Simulation summary

Ta2CrS6 (C2/m), freestanding sheet, N = 2 layers
functional: PBEsol+DMFT
theoretical band gap: 0.00 eV

RbScHgBr6 (P312), (11-20) surface, d_slab = 10.6 Å
functional: hybrid DFT (HSE06)
theoretical band gap: 3.29 eV

MgScCu2Ga2 (P-3m1), (11-20) surface, d_slab = 6.4 Å
functional: hybrid DFT (HSE06)
theoretical band gap: 0.00 eV

Sc2GaAl2N5 (F222)
functional: r²SCAN+rVV10
theoretical band gap: 2.48 eV

Ni4Zn (I4/m), (110) surface, 7.8 Å film
functional: hybrid DFT (HSE06)
theoretical band gap: 0.00 eV

TiIrZnGa (F-43m), (110) surface, d_slab = 12.9 Å
functional: hybrid DFT (HSE06)
theoretical band gap: 0.00 eV

Pt4Si (P4/nmm), (100) surface, d_slab = 7.9 Å
functional: HSEsol
theoretical band gap: 0.00 eV

Fe4ZnGa (C2/m), (010) surface, d_slab = 4.0 Å
functional: hybrid DFT (HSE06)
theoretical band gap: 0.00 eV

In3NP2 (Imm2), (100) surface, 7.9 Å film
functional: DFT-PBEsol
theoretical band gap: 0.98 eV

Sc2PtPd, thin film exposing the (110) face, ca. 9 Å thick, outermost palladium exchanged for ruthenium
functional: HISS+SOC
theoretical band gap: 0.00 eV

TaNbIr4 (P1)
functional: DFT-PBEsol
theoretical band gap: 0.00 eV

In4GaP5 (I-4m2), (100) surface, d_slab = 8.2 Å
functional: HSEsol
theoretical band gap: 1.87 eV
experiment: bulk Ga0.2In0.8P (alloy, F-43m): band gap = 1.54 eV (single crystal, 300 K, direct, absorption)